Simulation summary

* amorphous InGaZnO_x (In/Ga/Zn molar ratio 4/1/1), In atom (with a share of the trapped electrons; neighbours O at 2.06, 2.20, 2.25 and 2.38 Å; nearest metal In at 2.92 Å; 1.62 Å from the defect) at an O vacancy with one H 4.1 Å away (charge -1; as H on metal; the missing O was bonded to 3 In and 1 Ga; the metals nearest to the vacant site are In at 1.6 Å, In at 1.7 Å, In at 2.5 Å, In at 3.3 Å and In at 3.4 Å): r2SCAN meta-GGA (remark: not checked against measurements; a learned potential made the glass; it may ionize in a larger cell; metals trap two of the electrons, and in HSE06 such forms are almost never as stable as charge +1; without the cell's charged background, about 0.2 eV higher per unit of positive charge; with the core hole its sign may differ) initial-state In 1s binding-energy shift (relative to its element's mean in the defect-free film) -0.12 eV, initial-state In 1s binding-energy shift (relative to the same atom without the defect) -0.12 eV
* amorphous InGaZnO4, In atom (with a share of the trapped electrons; neighbours O at 2.14, 2.18, 2.30 and 2.32 Å; nearest metal Ga at 2.61 Å; 1.52 Å from the defect) at an O vacancy with one H 2.6 Å away (charge -1; as H on metal; the missing O was bonded to 1 In, 1 Ga and 1 Zn; the metals nearest to the vacant site are In at 1.5 Å, Ga at 1.6 Å, Ga at 2.6 Å, Ga at 3.5 Å and Ga at 3.6 Å): r2SCAN meta-GGA (remark: not checked against measurements; a learned potential made the glass; the structure isn't a minimum in HSE06; metals trap two of the electrons, and in HSE06 such forms are almost never as stable as charge +1; without the cell's charged background, about 0.2 eV higher per unit of positive charge; with the core hole its sign may differ) initial-state In 1s binding-energy shift (relative to its element's mean in the defect-free film) -0.04 eV, initial-state In 1s binding-energy shift (relative to the same atom without the defect) 0.19 eV
* amorphous In-Ga-Zn oxide (In:Ga:Zn = 2:1:1), In atom (with a share of the trapped electrons; neighbours O at 2.12, 2.15, 2.18 and 2.29 Å; nearest metal Ga at 2.66 Å; 1.68 Å from the defect) at an O vacancy with one H 3.4 Å away (charge -1; as H on metal; the missing O was bonded to 3 In and 1 Zn; the metals nearest to the vacant site are Ga at 1.6 Å, In at 1.7 Å, In at 2.4 Å, Zn at 3.0 Å and In at 3.6 Å): r2SCAN meta-GGA (remark: not checked against measurements; a learned potential made the glass; metals trap two of the electrons, and in HSE06 such forms are almost never as stable as charge +1; without the cell's charged background, about 0.2 eV higher per unit of positive charge; with the core hole its sign may differ) initial-state In 1s binding-energy shift (relative to its element's mean in the defect-free film) 0.04 eV, initial-state In 1s binding-energy shift (relative to the same atom without the defect) 0.32 eV
* amorphous InGaZnO_x (In/Ga/Zn molar ratio 1/4/1), In atom (bonded to 6 O; 3.98 Å from the defect) at an O vacancy holding one H (charge -1; as H on metal; the missing O was bonded to 3 Ga; nearest metals Ga at 1.5 Å, Ga at 2.1 Å, Ga at 2.4 Å, Ga at 3.7 Å and Ga at 3.8 Å): r2SCAN meta-GGA (remark: not checked against measurements; a learned potential made the glass; metals trap two of the electrons, and in HSE06 such forms are almost never as stable as charge +1; without the cell's charged background, about 0.2 eV higher per unit of positive charge; with the core hole its sign may differ) initial-state In 1s binding-energy shift (relative to its element's mean in the defect-free film) -0.34 eV, initial-state In 1s binding-energy shift (relative to the same atom without the defect) -0.01 eV